Calculations on spinel cadmium indium selenide (No. 227) with DFT-HSE06 yield a calculated band gap of 1.14 eV. In experiments on CdIn2Se4 (phase not stated), the band gap is 1.55 eV (298 K).
With DFT-r2SCAN, we obtain for Li2Pt (P6/mmm) a calculated band gap of 0.00 eV.
With DFT-HSE06, we obtain for GeI₂La₂ (No. 194) a calculated band gap of 0.79 eV.
With DFT-r2SCAN, we obtain for CoNaS₂ (No. 122) a calculated band gap of 0.00 eV.
With DFT-r2SCAN, we obtain for NaNiS₂ (No. 160) a calculated band gap of 0.00 eV.
Calculations on NbReSi4 (P4/mmm) with DFT-r2SCAN yield a calculated band gap of 0.00 eV.
With DFT-HSE06, we obtain for AlO₄RbSi (No. 173) a calculated band gap of 6.38 eV.
With DFT-HSE06, we obtain for mercury(I) chloride (No. 33) a calculated band gap of 3.54 eV. In the lab, HgCl (I4/mmm) shows a band gap of 3.5 eV.
With DFT-r2SCAN, we obtain for B₂LaNi₃ (No. 191) a calculated band gap of 0.00 eV.
Calculations on CNbTa (No. 198) with DFT-PBE yield a calculated band gap of 0.00 eV.
Calculations on CaH₅MgRh (No. 129) with DFT-HSE06 yield a calculated band gap of 1.08 eV.
With DFT-HSE06, we obtain for BaCsI₃ (No. 63) a calculated band gap of 4.59 eV.
Calculations on Br₂Hg₃Se₂ (No. 199) with r²SCAN+rVV10 yield a calculated band gap of 2.05 eV. In experiments on Br2Hg3Se2 (C2/m), the band gap is 2.22 eV (direct).
With r²SCANh, we obtain for IMg₂P₃ (No. 15) a calculated band gap of 2.48 eV.
Calculations on Ni9Bi (I4/mmm) with DFT-r2SCAN yield a calculated band gap of 0.00 eV.
With DFT-HSE06, we obtain for Mg3PN (Pm-3m) a calculated band gap of 2.50 eV.
Calculations on stannite-type CoCu₂S₄Si with DFT-HSE06 yield a calculated band gap of 1.97 eV.
Calculations on K₃P₇S₁₉ (No. 4) with DFT-HSE06 yield a calculated band gap of 2.82 eV.
With DFT-HSE06, we obtain for KLiNaP (No. 216) a calculated band gap of 2.34 eV.
Calculations on stannite copper iron tin sulfide with r²SCAN+rVV10 yield a calculated band gap of 0.54 eV. Measurements on it find a band gap of 1.5 eV.
Calculations on K2BeF4 (Fd-3m) with DFT-HSE06 yield a calculated band gap of 8.16 eV.
With DFT-HSE06, we obtain for AgKO (No. 139) a calculated band gap of 2.97 eV.
Calculations on Ba₂LaNbO₉Sc₂ (No. 164) with DFT-HSE06 yield a calculated band gap of 4.39 eV.
Calculations on BaBiNa (No. 189) with DFT-HSE06 yield a calculated band gap of 0.90 eV.
With DFT-r2SCAN, we obtain for RhRu₂V (No. 63) (nonmagnetic calculation) a calculated band gap of 0.00 eV.
Calculations on Cs2RbYI6 (Fm-3m) with DFT-HSE06 yield a calculated band gap of 4.39 eV.
With DFT-HSE06, we obtain for β-hafnium nitride chloride a calculated band gap of 3.20 eV. In the lab, it shows a band gap of 3.5 eV (β, indirect, approximate).
With r²SCAN+U, we obtain for AsCr₂O₇ (No. 4) a calculated band gap of 1.26 eV.
Calculations on barium fluoride (No. 36) with DFT-HSE06 yield a calculated band gap of 8.50 eV. Experimentally, BaF2 (cubic fluorite, Fm-3m) has a band gap of 11.0 eV.
Calculations on bismuth chromite (No. 62) with r²SCAN+U yield a calculated band gap of 1.53 eV. Experiment gives BiCrO3 (C2/c) a band gap of 2.7 eV (approximate value).
With DFT-HSE06, we obtain for Fr2ZrAs2 (Ibam) a calculated band gap of 1.12 eV.
With HSEsol, we obtain for TlAlSi2Te6 (P1) a calculated band gap of 2.00 eV.